DFT results

Crystal	Symmetry	System	Theory	Remark	Result
SrRhZnIn	R3m	Au substituting for Rh, 1 in 8	r²SCAN	-	lattice constant a 4.423 Å; lattice constant c 17.35 Å; mean distance from the doped site to its 6 nearest neighbours 2.747 Å; change in volume per atom 0.717 %
monoclinic lutetium dititanate	C2/m	-	HSE	-	lattice constant a 6.600 Å; lattice constant b 9.263 Å; lattice constant c 5.219 Å
tetragonal CaCrNiAs₂	I4̄m2	Cu incorporated on the Cr sublattice, sublattice concentration 1/5	r²SCAN	doubtful	lattice constant a 3.898 Å; lattice constant c 11.89 Å; mean distance from the doped site to its 4 nearest neighbours 2.405 Å; change in volume per atom -1.201 %
Ag6Al	C2/m	-	r²SCAN	-	lattice constant a 9.114 Å; lattice constant b 4.101 Å; lattice constant c 6.409 Å
WC-type molybdenum mononitride	P6̄m2	Zn incorporated on the Mo sublattice, doped with 12.5% zinc	r²SCAN	-	lattice constant a 2.869 Å; lattice constant c 2.822 Å; mean distance from the doped site to its 6 nearest neighbours 2.229 Å; change in volume per atom -0.166 %
SrRuIrGa2	I-4m2	-	r²SCAN	-	lattice constant a 4.292 Å; lattice constant c 10.41 Å; density 9.007 g/cm³; mean distance to the nearest neighbour 2.643 Å; shortest distance between two atoms 2.471 Å
cubic Ba₂NiSbO₆	Fm3̄m	Sn incorporated on the Sb sublattice, sublattice concentration 1/4	r²SCAN	-	lattice constant a 8.017 Å; mean distance from the doped site to its 6 nearest neighbours 2.075 Å; change in volume per atom -0.160 %
NiV2S4	P-1	Ti substituting for V, 1 in 10	r²SCAN	-	lattice constant a 3.246 Å; lattice constant b 5.856 Å; lattice constant c 6.317 Å; mean distance from the doped site to its 6 nearest neighbours 2.407 Å; change in volume per atom 1.120 %
Ta2Si	I4/mcm	Mo substituting for Ta, 1 in 16	r²SCAN	-	lattice constant a 6.152 Å; lattice constant c 5.048 Å; mean distance from the doped site to its 15 nearest neighbours 3.004 Å; change in volume per atom -0.571 %
LiLa2FeO6	R-3	Te substituting for Fe, 1 in 4	r²SCAN	not the ground state	lattice constant a 5.490 Å; lattice constant c 13.24 Å; mean distance from the doped site to its 6 nearest neighbours 1.909 Å; change in volume per atom 2.735 %
orthorhombic NbVO₅	Pnma	Zr incorporated on the vanadium sublattice, sublattice concentration 1/4	r²SCAN	-	lattice constant a 12.09 Å; lattice constant b 5.618 Å; lattice constant c 7.056 Å; mean distance from the doped site to its 4 nearest neighbours 1.935 Å; change in volume per atom 3.805 %
In2BAs3	P3m1	-	r²SCAN	-	lattice constant a 4.027 Å; lattice constant c 20.09 Å
monoclinic Nb₂TiC₃	C2/m	-	r²SCAN	-	lattice constant a 5.430 Å; lattice constant b 9.404 Å; lattice constant c 5.437 Å
monoclinic Ba₂Y₂O₅	C2/m	-	HSE	-	lattice constant a 12.33 Å; lattice constant b 4.278 Å; lattice constant c 7.089 Å; density 5.692 g/cm³; mean distance to the nearest neighbour 2.342 Å; β of the conventional cell 123.8 °
tetragonal Sc₃Ru₂Al	P4/mmm	-	r²SCAN	-	lattice constant a 3.272 Å; lattice constant c 9.779 Å; density 5.774 g/cm³; mean distance to the nearest neighbour 2.778 Å; mean distance from Sc to its 13 nearest neighbours 2.981 Å
monoclinic MgHgSe₂	P2₁/m	-	r²SCAN	-	lattice constant a 4.045 Å; lattice constant b 6.864 Å; lattice constant c 7.131 Å